DFT results

Calculations on Ru2Ca2O7 in #227 with DFT (r2SCAN) yield a mass density of 4.94 g cm⁻³, a formation energy with respect to competing phases of 9 meV/atom and a cohesive energy (E_coh) of 5.31 eV atom⁻¹. Calculations on GaPtFe in #194 with DFT (r2SCAN) yield a total magnetic moment per atom of 1.04 μ_B/atom. Calculations on CsRb3Cd4Cl12 in Im-3 with r2SCAN+rVV10 yield a ΔHf of -1.82 eV atom⁻¹. With hybrid DFT (HSE06), we obtain for Ga3RbO5 in #57 a calculated bandgap energy of 4.35 eV. With r2SCAN+rVV10, we obtain for Sc9K2CsTe12 in #12 a modulus of rigidity (G) of 26 GPa and a Young's modulus of elasticity of 65 GPa. With hybrid DFT (HSE06), we obtain for Al2SrGe2O8 in #147 a volume of 14.7 Å³ per atom. With r2SCAN+U, we obtain for a neutral oxygen-site vacancy in calcite-type CrBO3 a vacancy-induced change in total magnetic moment of 0.00 μB. Calculations on Sn4CuNi2CoLi4 (100) in #11 with DFT (r2SCAN) yield a surface energy per unit area of 0.91 J/m^2. With the study of doping limits (r2SCAN, against HSE06's band edges), we obtain for Ta4Mg3O12F2 in #14 a lowest Fermi level attainable by p-type doping, referenced to the VBM of 1.63 eV and an n-type pinning energy below the CBM of 0.78 eV. Calculations on Mg3TeSe2 in #164 with DFT (r2SCAN) yield a volume of 22.4 Å³ per atom. With DFT (r2SCAN), we obtain for LaCeO2 in C2/m a mass density of 6.55 g cm⁻³, a cohesive energy (E_coh) of 6.37 eV atom⁻¹ and a DOS at EF of 0.765 per eV per atom. With DFT (PBEsol), we obtain for Y13C62 in #2 a volume of 11.3 Å³ per atom. Calculations on the (0001) surface of ZnMnO3 in R-3 (on: cation) with r2SCAN+U yield an energy of adsorption of H2O at a metal or metalloid ion site of -0.83 eV, an energy of adsorption of NH3 at a metal or metalloid ion site of -1.10 eV and a cation-site adsorption energy of H2O relative to that of NH3 of 0.27 eV. With r2SCAN+rVV10, we obtain for AlSr3O4F in #140 a total magnetic moment per atom of 0.00 μ_B/atom. With hybrid DFT (HSE06), we obtain for Na6O2Te in #55 a volume of 20.6 Å³ per atom. With hybrid DFT (HSE06), we obtain for YTeCl in #62 a calculated bandgap energy of 2.44 eV. With r2SCAN+U+rVV10, we obtain for Mn4H17P9O23 in #1 a modulus of rigidity (G) of 7 GPa and a Young's modulus of elasticity of 18 GPa. With DFT (r2SCAN), we obtain for ThGa3 in P63/mmc a volume of 20.6 Å³ per atom. With DFT (r2SCAN), we obtain for the (013) surface of TbCrSi in Pnma a surface energy per unit area of 1.51 J/m^2. Calculations on Ge12O3N14 in Cm with r2SCAN+rVV10 yield a total magnetic moment per atom of 0.00 μ_B/atom. Calculations on SrCa2O4 in #129 with DFT (r2SCAN) yield a ΔHf of -2.70 eV atom⁻¹. Calculations on InSrGe4N7 (0001) in #186 with DFT (r2SCAN) (remark: may be polar) yield a surface energy per unit area of 1.56 J/m^2. With r2SCAN+rVV10, we obtain for Hg2CdTeSe2 in Cmc21 a volume of 30.7 Å³ per atom. Calculations on AlBaLiAs2 in #70 with DFT (r2SCAN) yield a mass density of 4.52 g cm⁻³ and a cohesive energy (E_coh) of 3.67 eV atom⁻¹.